Computed values

## tetragonal ordered Li₃Sb₀.₅As₀.₅ (P4/mmm)
LDA results
remark: doubtful: it includes the strain energy of another functional's geometry
Li₃Sb–Li₃As mixing energy (Fm3̄m endmembers as reference): 10.86 meV/atom